amorphous In-Ga-Zn-O (In:Ga:Zn = 2:2:1), O atom (bonded to 1 In and 2 Ga at 1.83 to 2.06 Å), quenched, defect-free, sample ID 2 by LAK on r2SCAN geometries (remark: such values missed their lab check; a learned potential made the glass) => ¹⁷O NMR quadrupolar coupling parameter C_Q 4.55 MHz
amorphous In-Ga-Zn-O (In:Ga:Zn = 2:1:1), O atom (bonded to 1 In and 2 Ga at 1.84 to 2.31 Å), quenched, defect-free, sample ID 5 by r2SCAN with semicore states (remark: such values missed their lab check; a learned potential made the glass) => ¹⁷O NMR quadrupolar coupling parameter C_Q 4.33 MHz